Within transition-state theory on r²SCAN+rVV10, the reaction Si-Si + HF → Si-F + H-Si of one molecule with one Si-Si bond in silicon-rich a-SiN:H ([H] = 13 at.%, cell composition Si$_{52}$N$_{56}$H$_{16}$) (at a representative 2.41 Å Si–Si bond, attacked Si coordinated by 1 H, 2 N and 1 Si, leaving Si by 3 N and 1 Si at 107°, 110° and 111° to the bond) (remark: not checked against measurements; the glass is a bond-switching model; other bonds change too; no tunnelling or back reaction) is found to have a log₁₀ A (pre-exponential factor A in s⁻¹, with zero-point correction, 25 °C) of 14.2, a decadic logarithm of the rate coefficient in s⁻¹ for a molecule in the site neighbouring the bond at 400 °C of 1.8, a log10(r/s⁻¹) for the per-bond rate r at 400 °C and an equilibrium gas pressure of 1 bar of -4.9, a log₁₀ A (pre-exponential factor A in s⁻¹, with zero-point correction, 400 °C) of 13.5, a decadic logarithm of the rate coefficient in s⁻¹ for a molecule in the site neighbouring the bond at 900 °C of 6.7 and a log10(r/s⁻¹) for the per-bond rate r at 900 °C and an equilibrium gas pressure of 1 bar of -0.3.